We ran PBEsol on SrCuBi in P4/nmm (remark: without LO-TO splitting) and found that its highest optical phonon frequency at Γ is 138 cm-1.
When CdBe4S3Te2 in Imm2 is calculated with PET-OMAD-S (machine-learned potential) (remark: without LO-TO splitting), the highest optical phonon frequency at Γ is 566 cm-1.
When Co2PtPdNi4 in Pmm2 is calculated with MACE-MPA-0 (machine-learned potential) (remark: without LO-TO splitting), the highest optical phonon frequency at Γ is 243 cm-1.
We ran SevenNet-l3i5+D3(BJ) (machine-learned potential) on CaSnAs₂O₈ in C2/m (remark: without LO-TO splitting) and found that its highest optical phonon frequency at Γ is 903 cm-1.
We ran PBEsol on Pb₂PdO₃ in Immm (remark: without LO-TO splitting) and found that its highest optical phonon frequency at Γ is 585 cm-1.
We ran SevenNet-0 (machine-learned potential) on Mg₂Ta₂Sc in I4/mmm (remark: without LO-TO splitting) and found that its highest optical phonon frequency at Γ is 236 cm-1.
We ran EAM (force field) on ZrPt₄Au₄ in I4/mmm (remark: without LO-TO splitting) and found that its highest optical phonon frequency at Γ is 160 cm-1.
We ran PBEsol on K₂FeSe₂O₆ in R3̄m (remark: without LO-TO splitting) and found that its highest optical phonon frequency at Γ is 757 cm-1.